| crystal | system | functional | remark | energy of the heaped or upright form less the flat-lying form [eV] |
|---|---|---|---|---|
| adsorbed magnesium cluster of 3 atoms on clean α-Al₂O₃(0001) | unreacted on the surface | PBEsol | the same calculation in r2SCAN+rVV10 missed its lab check | 0.95 |
| GaN(101̄0)-supported Ru_4 cluster (bare support) | unreacted on the surface | PBEsol | the same calculation in r2SCAN+rVV10 missed its lab check; a larger cell may hold a lower, longer shape | 0.99 |
| Ru_4 cluster on the clean wurtzite ZnO(101̄0) surface | unreacted on the surface | r²SCAN+rVV10 | this method missed its lab check; its magnetic state differs between methods | 0.13 |
| Co 2-mer on clean Si(100) reconstructed p(2×2) with buckled dimers | unreacted on the surface | r²SCAN+rVV10 | this method missed its lab check; an atom lies within the surface; the flat form isn't level | 0.30 |
| Cu_3 on TiN(111):NH, with NH in all sites of the next N layer | unreacted on the surface | PBEsol | the same calculation in r2SCAN+rVV10 missed its lab check; a lower flat form between the capping groups may have been missed; an idealized termination | -2.16 |
| supported Ru_4 cluster on NH₂- and NH-covered β-Si₃N₄(101̄0) (4.5 and 4.5 per nm², respectively) | unreacted on the surface | rev-vdW-DF2 | the same calculation in r2SCAN+rVV10 missed its lab check; may include a change of the surface itself | -0.82 |
| cluster of 6 Au atoms on adsorbate-free tetragonal W₂N(001) isostructural with β-Mo₂N | unreacted on the surface | r²SCAN+rVV10 | this method missed its lab check; the slab's magnetism may be an artefact; the surface is metastable, as it has a lower form; the flat form isn't level | 1.73 |
| Mo cluster (n = 2) deposited on α-cristobalite SiO₂(101) with 4.9 Q³ (single) silanols per nm² | unreacted on the surface | HSE06+D3(BJ)//r²SCAN+rVV10 | the same calculation in r2SCAN+rVV10 missed its lab check; may include a change of the surface itself; rests on an intact structure that is metastable against reacting with the surface | -0.24 |
| W_4 cluster on an h-BN monolayer | unreacted on the surface | r²SCAN+rVV10 | this method missed its lab check; the flat form isn't level | -0.03 |
| Ru(0001)-supported Sn5 cluster | unreacted on the surface | r²SCAN+rVV10 | this method missed its lab check; the program warned about an electronic state | 1.43 |
| NiAl(110)-supported Rh_2 cluster (bare support) | unreacted on the surface | r²SCAN+rVV10 | this method missed its lab check | 2.89 |
| a 4-atom W cluster on monolayer WSe2 | unreacted with the surface | HSE06+D3(BJ)//r²SCAN+rVV10 | the same calculation in r2SCAN+rVV10 missed its lab check; the program warned about an electronic state | -0.64 |